Calculated properties

Calculations on aluminum niobate (No. 109) (shear strain of +0.75% between the [001] and [100] directions) with DFT-PBEsol yield a lowest optical phonon at the zone centre (negative if imaginary) of 65.58 cm⁻¹.